Calculated properties

At the PBEsol ΔSCF on r²SCAN+rVV10 geometries level, a surface In atom (bonded to 3 P, and to N of the adsorbate; 0.3 Å below the adsorbate-free surface's top heavy atom) beside intact adsorbed HfCp(NMe2)3 on clean (110) surface of InP (adsorbed at a surface density of 0.68 × 10¹⁴ per cm²) (remark: its lab check passed, but had no case like this; its calibration, in a metal, may not carry over) shows an E_B(In 3d5/2) (adsorbate-free surface E_vac = 0, calibrated to one experimental line) of 449.01 eV.

According to HSE06 ΔSCF on r²SCAN+rVV10 geometries, an In atom (bonded to 3 C, and to O of the surface) of intact adsorbed InMe3 on α-quartz SiO2(10-10) with 7.6 vicinal silanols per nm² (coverage 0.76 per nm²) (remark: its lab check passed, but had no case like this; its calibration, in a metal, may not carry over) has an E_B(In 3d5/2) (adsorbate-free surface E_vac = 0, calibrated to one experimental line) of 449.55 eV.